First-principles data

- Al(CH3)3 adsorbed on Al-terminated θ-CuAl2(001) precovered with 3.8 (Cp) per nm², supercell area of 1.83 nm²: rev-vdW-DF2 (remark: the surface itself rearranges; the search may have missed a lower arrangement of the layer) maximum Al-C bond length within the adsorbate 1.99 Å